First-principles data

Ni2O5Sr3 (Immm), +2.4% biaxial strain parallel to (100) by PET-OMat-S (machine-learned potential) -> energy relative to the unstrained cell 10.88 meV/atom, mean in-plane stress, positive in tension 4.913 GPa
graphite (C) (P6_3/mmc), (0001) biaxial strain, ε_∥ = +3%, ε_⊥ = 0 by r2SCAN+rVV10 -> energy relative to the unstrained cell 58.84 meV/atom, mean in-plane stress, positive in tension 33.74 GPa
FePtNi6 (Fm-3m), +2% biaxial strain in the (111) plane, other dimensions held by EAM (force field) -> energy relative to the unstrained cell 11.97 meV/atom, mean in-plane stress, positive in tension 8.127 GPa
N8Si5Zr (Pm), (100) biaxial strain, ε_∥ = -2.4%, ε_⊥ = 0 by GFN1-xTB (tight binding) -> energy relative to the unstrained cell 15.76 meV/atom, mean in-plane stress, positive in tension -8.932 GPa